Computed values

With rev-vdW-DF2, we obtain for CuIn$_{2}$Sb$_{2}$ (001) (P2$_{1}$/c, no. 14) (film 11.2 angstroms in thickness) a mean density of states in a window of roughly ±0.2 eV centred on E$_{F}$ of 0.379 states/eV per atom.
With DFT (r2SCAN), we obtain for ScZrZn$_{2}$ (110) (P4/mmm, no. 123) (film 4.6 angstroms in thickness) a mean density of states in a window of roughly ±0.2 eV centred on E$_{F}$ of 1.391 states/eV per atom.
Calculations on the (11-20) surface of Ni2CuAl4 (R-3m) (6.1 Å film) with hybrid DFT (HSE06) yield a mean density of states in a window of roughly ±0.2 eV centred on E$_{F}$ of 0.306 states/eV per atom.
Calculations on BaPd$_{4}$Ge$_{4}$ (100) (I4/m, no. 87) (film 8.6 angstroms in thickness) with DFT (PBEsol) yield a mean density of states in a window of roughly ±0.2 eV centred on E$_{F}$ of 0.338 states/eV per atom.
Calculations on Sc$_{3}$Ru$_{2}$PdIn$_{3}$ (P$\bar{6}$2m, no. 189) with MS-PBEl yield a mean density of states in a window of roughly ±0.2 eV centred on E$_{F}$ of 0.773 states/eV per atom.
With hybrid DFT (HSE06), we obtain for Sc$_{6}$Te$_{2}$Se (010) (C2/m, no. 12) (film 5.7 angstroms in thickness) a mean density of states in a window of roughly ±0.2 eV centred on E$_{F}$ of 0.600 states/eV per atom.
With DFT (LDA), we obtain for Ti$_{4}$MoIr$_{5}$ (110) (P4/mmm, no. 123) (film 8.1 angstroms in thickness) a mean density of states in a window of roughly ±0.2 eV centred on E$_{F}$ of 0.940 states/eV per atom.
Calculations on the (110) surface of Hf2MnIn (P4/mmm) (8.9 Å film) with DFT (r2SCAN) yield a mean density of states in a window of roughly ±0.2 eV centred on E$_{F}$ of 0.613 states/eV per atom.